First-principles data

| Crystal | System | Method | Remark | Work function after adsorption [eV] |
|---|---|---|---|---|
| clean TiN(100) surface | adsorbed product of the step TaCl5 → TaCl4* + Cl*, coverage = 0.86/nm2 | r2SCAN on r2SCAN+rVV10 geometries | the product may have lower forms | 4.16 |
| clean Co(0001) | adsorbed product of the step ZnEt* → Zn* + Et* (earlier: ZnEt2 dissociates at its bond to Et), coverage = 1.19/nm2 | r2SCAN on r2SCAN+rVV10 geometries | the product may have lower forms | 3.62 |
| Ru(0001)-p(2×2)-O (θ = 1/4, hcp sites) | intact adsorbed Mo(C6H6)2, coverage = 0.99/nm2 | r2SCAN on r2SCAN+rVV10 geometries | partly dissociated, with a bond stretched by over 18%; at best metastable, as a reacted form is lower; a bond of the surface opens | 3.68 |
| clean Ta(110) | reacted MgCp2 (split into C10H8Mg (on Ta) and 2 × H (on Ta)), coverage = 0.81/nm2 | r2SCAN on r2SCAN+rVV10 geometries | other products may be lower | 3.61 |
| clean W(110) | adsorbed product of the step BH3 → BH2* + H*, coverage = 0.88/nm2 | r2SCAN on r2SCAN+rVV10 geometries | the product may have lower forms | 4.77 |